Calculated properties

Calculations on stannite CuZn2GaSe4 (space group I-42m) with TASK yield a computed min. direct gap minus E_g (TASK mGGA) of 0.00 eV.
With TASK, we obtain for C₃Mg₂ (space group C2/m, monoclinic) a computed min. direct gap minus E_g (TASK mGGA) of 0.94 eV.
Calculations on Hf3MoN6 (space group Cmc21) with TASK yield a computed min. direct gap minus E_g (TASK mGGA) of 0.23 eV.